Computed values

Within r2SCAN, tetragonal Mn-Ir-Pt compound Mn$_2$IrPt (P4/mmm) is found to have a formation energy per atom of -0.58 eV atom⁻¹.
Within r2SCAN, BaZnTi2N4 (P6122) is found to have a formation energy per atom of -1.28 eV atom⁻¹.
monoclinic TiP$_3$N$_6$ (C2/c) was studied in r2SCAN+rVV10, where its formation energy per atom equals -0.71 eV atom⁻¹.
orthorhombic lithium barium copper telluride Li$_3$BaCuTe$_3$ (Pmm2) was studied in r2SCAN+rVV10, where its formation energy per atom equals -1.16 eV atom⁻¹.
Within r2SCAN, trigonal Na$_2$Mg$_6$C$_7$O$_{21}$ (P$\bar{3}$c1) is found to have a formation energy per atom of -2.15 eV atom⁻¹.
Within HSE06, cubic vanadium technetium oxide V$_2$TcO$_7$ (Pa$\bar{3}$) is found to have a formation energy per atom of -2.17 eV atom⁻¹.
Within r2SCAN, Mn5Al2Si3 (C2/m) is found to have a formation energy per atom of -0.28 eV atom⁻¹.
rhombohedral strontium niobium oxide Sr$_9$Nb$_7$O$_{24}$ (R$\bar{3}$) was studied in r2SCAN, where its formation energy per atom equals -3.10 eV atom⁻¹.
C5HB2N2 (R-3m) was studied in r2SCAN+rVV10, where its formation energy per atom equals -0.56 eV atom⁻¹.
Within r2SCAN, Ba3WP4 (Pnma) is found to have a formation energy per atom of -1.10 eV atom⁻¹.
Within r2SCAN0, BPO4 (Pc) is found to have a formation energy per atom of -2.55 eV atom⁻¹.
Within r2SCAN+rVV10, monoclinic titanium telluride Ti$_4$Te$_5$ (C2/c) is found to have a formation energy per atom of -0.83 eV atom⁻¹.
monoclinic copper titanium oxide Cu$_4$Ti$_3$O$_8$ (P2/m) was studied in r2SCAN, where its formation energy per atom equals -2.09 eV atom⁻¹.
Within r2SCAN+U, orthorhombic strontium zinc nickel oxide SrZnNiO$_3$ (Pmc2$_1$) is found to have a formation energy per atom of -1.95 eV atom⁻¹.
Within r2SCAN, tetragonal Nb$_2$Si$_2$SbTe (P4mm) is found to have a formation energy per atom of -0.41 eV atom⁻¹.
Within PBEsol, rhombohedral iron aluminum carbide Fe$_2$AlC (R$\bar{3}$m) is found to have a formation energy per atom of -0.15 eV atom⁻¹.
monoclinic silver tungsten oxide Ag$_{26}$W$_7$O$_{34}$ (C2) was studied in HSE06, where its formation energy per atom equals -0.92 eV atom⁻¹.
Within r2SCAN, orthorhombic barium gold gallium selenide BaAuGaSe$_3$ (C222$_1$) is found to have a formation energy per atom of -1.13 eV atom⁻¹.
orthorhombic Fe-Pd-Ga compound Fe$_5$PdGa$_6$ (Immm) (spin polarization neglected) was studied in r2SCAN, where its formation energy per atom equals 0.09 eV atom⁻¹.
Ba2MgIrO6 (R-3m) was studied in HSE06, where its formation energy per atom equals -2.06 eV atom⁻¹.
Within r2SCAN+rVV10, IrSb2O7 (Pnma) (no spin) is found to have a formation energy per atom of -1.32 eV atom⁻¹.
GdZrO4 (No. 2) was studied in r2SCAN, where its formation energy per atom equals -3.37 eV atom⁻¹.
Within r2SCAN, triclinic barium vanadium selenide BaVSe$_4$ (P$\bar{1}$) is found to have a formation energy per atom of -1.24 eV atom⁻¹.
Within r2SCAN, monoclinic calcium copper tin sulfide CaCuSnS$_2$ (Pm) is found to have a formation energy per atom of -1.14 eV atom⁻¹.